{"formula": "Y3Co4Si4", "sg": "Immm, #71", "xc": "r2SCAN", "ρλ along the worst axis [×10⁻¹⁶ Ω m²]": 42.2, "degree of spin polarization of the current [%]": 23}
{"formula": "VMoAu", "sg": "C2/m, #12", "xc": "r2SCAN", "ρλ along the worst axis [×10⁻¹⁶ Ω m²]": 37.2}
{"formula": "Y6P3SeS2", "sg": "C2/m, #12", "xc": "r2SCAN", "ρλ along the worst axis [×10⁻¹⁶ Ω m²]": 21.7}
{"formula": "Ca2Ni3Si2", "sg": "Pmma", "xc": "r2SCAN", "ρλ along the worst axis [×10⁻¹⁶ Ω m²]": 59.9}
{"formula": "YScZn3", "sg": "C2/m, #12", "xc": "r2SCAN", "ρλ along the worst axis [×10⁻¹⁶ Ω m²]": 47.2}
{"formula": "Cr2NiIr9", "sg": "P4/mmm", "xc": "r2SCAN", "ρλ along the worst axis [×10⁻¹⁶ Ω m²]": 10.4, "degree of spin polarization of the current [%]": 29}
{"formula": "Cu7As", "sg": "Pmmn, #59", "xc": "r²SCAN+rVV10", "ρλ along the worst axis [×10⁻¹⁶ Ω m²]": 33.1}
{"formula": "ScTiS3", "sg": "C2/m", "xc": "r2SCAN", "ρλ along the worst axis [×10⁻¹⁶ Ω m²]": 200}
{"formula": "Zr4FeZn", "sg": "P4/mcc", "xc": "r2SCAN", "ρλ along the worst axis [×10⁻¹⁶ Ω m²]": 28.4}
{"formula": "La2Pd2Al", "sg": "Immm, #71", "xc": "r2SCAN", "ρλ along the worst axis [×10⁻¹⁶ Ω m²]": 16.2}
{"formula": "La2ScRh4As3", "sg": "P-4m2", "xc": "r2SCAN", "ρλ along the worst axis [×10⁻¹⁶ Ω m²]": 42.4}
{"formula": "ScGeSe", "sg": "P4/nmm, #129", "xc": "r2SCAN", "ρλ along the worst axis [×10⁻¹⁶ Ω m²]": 123}
{"formula": "MnCo2Zn", "sg": "P4/mmm", "xc": "r2SCAN", "ρλ along the worst axis [×10⁻¹⁶ Ω m²]": 46.4}
{"formula": "Ag6ZnGa2", "sg": "C2/m, #12", "xc": "r2SCAN", "ρλ along the worst axis [×10⁻¹⁶ Ω m²]": 15.0}
{"formula": "Cu2ZnAl", "sg": "Pmm2, #25", "xc": "r2SCAN", "ρλ along the worst axis [×10⁻¹⁶ Ω m²]": 10.5}
{"formula": "Ba2Mg", "sg": "P4/mmm, #123", "xc": "r2SCAN", "ρλ along the worst axis [×10⁻¹⁶ Ω m²]": 59.9, "degree of spin polarization of the current [%]": 7}
{"formula": "Mg5Ni9P7", "sg": "P-6, #174", "xc": "r2SCAN", "ρλ along the worst axis [×10⁻¹⁶ Ω m²]": 63.8}
{"formula": "Sc4CoRu2Ga", "sg": "R-3m, #166", "xc": "r2SCAN", "ρλ along the worst axis [×10⁻¹⁶ Ω m²]": 34.4}
{"formula": "La3MgO", "sg": "Pmmm, #47", "xc": "r²SCAN+rVV10", "ρλ along the worst axis [×10⁻¹⁶ Ω m²]": 19.3}
{"formula": "NiCu3", "sg": "R-3m", "xc": "r2SCAN", "ρλ along the worst axis [×10⁻¹⁶ Ω m²]": 9.27, "degree of spin polarization of the current [%]": 20}
{"formula": "Ba2LaIn2Bi4", "sg": "C2/m", "xc": "r²SCAN+rVV10", "ρλ along the worst axis [×10⁻¹⁶ Ω m²]": 102}
{"formula": "Sc2NiPt2Zn", "sg": "Ibam, #72", "xc": "r2SCAN", "ρλ along the worst axis [×10⁻¹⁶ Ω m²]": 41.4}
{"formula": "La3Pt2Ga4", "sg": "C2/m", "xc": "r2SCAN", "ρλ along the worst axis [×10⁻¹⁶ Ω m²]": 37.0}
{"formula": "SrNi", "sg": "R-3m, #166", "xc": "r²SCAN+rVV10", "ρλ along the worst axis [×10⁻¹⁶ Ω m²]": 47.9}